First-principles data

Compound & Space group & Case & Theory & Remark & Result & measured \\
\hline
K$_2$NiCl$_5$ & I4mm, No. 107 & - & HISS & - & largest spin moment on one atom 1.016 μB & - \\
CuFeBr$_2$I$_2$ & P1, No. 1 & -1% biaxial strain parallel to (001) & r2SCAN meta-GGA & - & largest spin moment on one atom 3.725 μB; energy relative to the unstrained cell 0.196 meV/atom; mean in-plane stress, positive in tension -0.097 GPa & - \\
Ba$_2$TbSbO$_6$ & Fm$\bar{3}$m, No. 225 & - & DFT-LDA & - & largest spin moment on one atom 5.868 μB & - \\
VGaF3 & Pm-3m & - & GGA-PBEsol & - & largest spin moment on one atom 2.238 μB & - \\
InCrFBrCl & Pmm2, No. 25 & magnetic ordering: ferromagnetic & HSE06 hybrid DFT & - & largest spin moment on one atom 3.704 μB & - \\
VTe$_2$ & Pa$\bar{3}$, No. 205 & - & AM05+SOC & - & largest spin moment on one atom 2.440 μB; largest orbital moment on one atom, in size 0.035 μB & - \\
Zr$_2$TiVS$_8$ & P$\bar{3}$m1, No. 164 & at 1 gigapascals & rev-vdW-DF2 & - & largest spin moment on one atom 1.098 μB & - \\
Ba-122 (BaFe$_2$As$_2$) & - & - & GGA-PBE & - & largest spin moment on one atom 1.450 μB & ordered moment 0.87 μB (for Fe) \\
CuSiO$_3$ & Pmma, No. 51 & -2.4% (001) biaxial strain, out-of-plane dimension fixed & rev-vdW-DF2 & not the ground state & largest spin moment on one atom 0.633 μB; energy relative to the unstrained cell 9.833 meV/atom; mean in-plane stress, positive in tension -5.447 GPa & - \\
Cu2CoI4 & Fmm2 & +0.75% biaxial strain in the (001) plane & DFT-LDA & - & largest spin moment on one atom 2.125 μB & - \\
CuZnP$_2$O$_7$ & C2, No. 5 & - & r2SCAN meta-GGA & - & largest spin moment on one atom 0.725 μB & - \\
Ca$_3$Fe$_2$CuO$_8$ & Pmmm, No. 47 & - & HSE06 hybrid DFT & - & largest spin moment on one atom 3.715 μB & - \\